Computed values

MnTe in P4₂/mnm, #136 / PBEsol (remark: not the ground state) / magnetization M: 2.45 μ_B/atom
BiF₃ in Cmcm, #63 / r²SCAN+rVV10 / median energy of optical transitions: 8.544 eV
ZnCu₂GeS₄ in Pmn2₁, #31, 12 GPa / SevenNet-0 (machine-learned potential) / average volume per atom: 16.8 Å^3/atom
zinc-blende ZnTe, strained +2.4% in shear between [110] and [001] / MS-B86bl / hole effective mass m_h* harmonically averaged over directions: 0.209 m_e / ΔE vs. the undeformed cell: 1.894 meV/atom / shear component of the stress tensor: 0.743 GPa [measured: unstrained ZnTe (zinc blende, F-43m): hole mass 0.6 m_e (single value)]
V₃Se in I4̄2m, #121, +3% uniaxial deformation along [001] / PBEsol / average volume per atom: 13.5 Å^3/atom
NpAl3 in Pm-3m / r2SCAN / magnetization M: 0.00 μ_B/atom
Al₅RhTa in P4/mmm, #123 / PBEsol (remark: without LO-TO splitting) / highest Γ-point phonon frequency: 364 cm-1
InLuCl₆ in C2/m, #12 / HSE06+D3 / relative energy vs. C2/c ordering: 2.047 meV/atom